With PBEsol, we obtain for the point defect V_{F}⁰ in BaAlGeF in P4/nmm (32-atom cell, μ_i = μ_i(pure element)) a formation energy E_f of 5.29 eV.
Calculations on a neutral Si vacancy (site 2 of 3) in a sheet of SiAs (36-atom cell) with LDA yield a CBM depth below vacuum of 4.66 eV.
With PBEsol, we obtain for the point defect Pb_{Pt} (site 3 of 3) in CoPt₃Ni₄ in Cm (sublattice concentration 1/12) a unit-cell edge length a of 15.29 angstrom, a b lattice parameter of 3.725 angstrom, a cell parameter along the c axis of 3.606 angstrom, an average distance from the dopant site to its 12 nearest neighbors of 2.672 angstrom and a per-atom volume change ΔV/V_0 of 1.480 %.
With OFR2, we obtain for the point defect Co_{Cr} in CrPt₅P in P4/mmm (sublattice concentration 1/4) (remark: doubtful: it includes the strain energy of another functional's geometry) an energy of substitution of 0.78 eV.
With PBEsol, we obtain for an atomically thin sheet of IrNi₃Se₈ in P3̄m1 (1 monolayer) (remark: doubtful: it includes the strain energy of another functional's geometry) a formation enthalpy of -0.19 eV/atom.
Calculations on Y2Sc2Cu4O4Te3Se in I4mm with MS0 yield a m_e* of 1.24 mₑ.
Calculations on Fe6SiSn2 in P-62m with SCAN yield a cell volume per atom of 13.8 Å^3/atom.
With PBEsol, we obtain for KNa3OBr2 in Immm (remark: doubtful: the cell and its end members may not have kept one structure) an energy of mixing ΔE_mix (reference states: K₄OBr₂ and Na₄OBr₂, both in space group I4/mmm) of 47.13 meV/atom.
With PBEsol, we obtain for the point defect Li_{Ag} (next to 8 Ag and 4 Au) in Au₂Ag₃ in I4/mmm (sublattice concentration 1/15) an energy of substitution of -0.78 eV.
With HSE06, we obtain for Co₅Pt₃Ni₆ in P3m1 (remark: doubtful: the cells may be in different spin or electronic states, so their differences needn't come from the stated change) an electronic density of states near the Fermi level (within about 0.4 eV) of 0.437 states/eV per atom, a spin polarisation near the Fermi level of -45.38 % and a maximum site-projected spin moment of 2.220 Bohr magnetons.
Calculations on S substituting for P (next to 3 Al and 1 Ga) in GaAl2PSb2 in P3m1 (1 in 6) with AM05 (remark: doubtful) yield a net spin magnetic moment per cell of 0.375 Bohr magnetons and a maximum site-projected spin moment of 0.019 Bohr magnetons.
With r2SCAN, we obtain for the point defect V_{Cu}⁰ (site 3 of 4) in RhPd₂Cu₉ in P4/mmm (48 atoms per supercell) an electronic density of states near the Fermi level (within about 0.4 eV) of 0.555 states/eV per atom.
With r2SCAN, we obtain for a neutral Zn vacancy (next to 4 Al and 8 Zn) in Zn3Al in P4/mmm (32-atom cell) (remark: doubtful) an electronic density of states near the Fermi level (within about 0.4 eV) of 0.270 states/eV per atom.
Calculations on FeCoHfSi₂ in I4̄m2 with HSE06 yield an electronic density of states near the Fermi level (within about 0.4 eV) of 0.288 states/eV per atom.
Calculations on the (112̄0) delafossite ScAgO₂ surface in R3̄m (slab thickness = 8.0 Å) with r²SCAN+D3(BJ) yield an E_vac − E_VBM of 4.84 eV.
With r²SCAN+SOC, we obtain for φ-AgIn₂ an electronic density of states near the Fermi level (within about 0.2 eV) of 0.389 states/eV per atom.
Calculations on Sb substituting for Ge in Cu7Ge in Fm-3m (1 in 4) with r2SCAN (remark: doubtful) yield an electronic density of states near the Fermi level (within about 0.4 eV) of 0.296 states/eV per atom.
With HSE06+D3, we obtain for BiSbSSeTe in Pm a nearest-neighbor distance averaged over Sb atoms of 2.602 angstrom and a nearest-neighbor distance averaged over Bi atoms of 2.732 angstrom.
With PBEsol, we obtain for a (110)-cut slab of PtHg (about 8 Å thick, with manganese in place of the outermost mercury) an electronic density of states near the Fermi level (within about 0.2 eV) of 0.445 states/eV per atom, a spin polarisation near the Fermi level of -36.97 % and a maximum site-projected spin moment of 4.255 Bohr magnetons.
Calculations on the point defect S_{As} (site 3 of 4) in In₃Ga₃P₂As₄ in P1 (sublattice concentration 1/8) with r2SCAN yield a unit-cell edge length a of 4.129 angstrom, a b lattice parameter of 7.156 angstrom, a cell parameter along the c axis of 10.88 angstrom, an average distance from the dopant site to its 4 nearest neighbors of 2.608 angstrom and a per-atom volume change ΔV/V_0 of 0.587 %.
Calculations on the point defect Sb_{Sn} in Y₅Sn₃ in P6₃/mcm (sublattice concentration 1/12) with LDA (remark: doubtful: it includes the strain energy of another functional's geometry) yield an energy of substitution of -0.69 eV.
Calculations on the point defect V_{Hf}⁰ in CsRbAg₂HfSe₄ in P2 (36-atom cell, μ_i = μ_i(pure element)) with HSE06 (remark: doubtful: it includes the strain energy of another functional's geometry) yield a formation energy E_f of 7.15 eV.
With r2SCAN, we obtain for the (100) surface of BaCoSi2 in Pmmn (9.7 Å film) a ⟨d_NN⟩ of 2.532 angstrom, a film thickness (nucleus to nucleus) of 8.678 angstrom and a minimum interatomic distance of 2.243 angstrom.
Calculations on the (0 1 0) TiVO₄ surface in Imm2 (slab thickness = 9.4 Å) with HSEsol yield a CBM depth below vacuum of 4.34 eV.
With PET-OMat-S+D3(BJ) (machine-learned potential), we obtain for the point defect S_{P} in Cd₂Si₂PAs₃ in C2 (sublattice concentration 1/4) an energy of substitution of -0.11 eV.
With r²SCAN+SOC, we obtain for the point defect V_{Cu}⁰ (site 2 of 3) in AuCu₅Zn₂ in Pbam (32 atoms per supercell) an electronic density of states near the Fermi level (within about 0.4 eV) of 0.281 states/eV per atom.
Calculations on ZrNb₂MoN₄ in P3m1 with r2SCAN yield a formation enthalpy of -1.15 eV/atom.
With PET-OMAD-S (machine-learned potential), we obtain for PtAu in P63/mmc a cell volume per atom of 15.9 Å^3/atom.
Calculations on K2SrZn2S4 in C2/m with HSE06 yield a cell volume per atom of 26.0 Å^3/atom.
With HSE06, we obtain for La2Cu2O5 in Pbam an electronic density of states near the Fermi level (within about 0.4 eV) of 0.194 states/eV per atom.
With MS-PBEl, we obtain for the point defect Ge_{As} (site 4 of 4) in GaAl₄PAs₄ in Cm (sublattice concentration 1/16) a computed largest eigenvalue gap in the neighborhood of the Fermi level of 1.527 eV and a computed HOMO-LUMO gap of 0.000 eV.
With TM, we obtain for the (1 0 0) Pb₂CdSeTe₂ surface in C2/m (slab thickness = 13.0 Å) (remark: doubtful: it includes the strain energy of another functional's geometry) a surface energy σ of 0.42 J/m^2.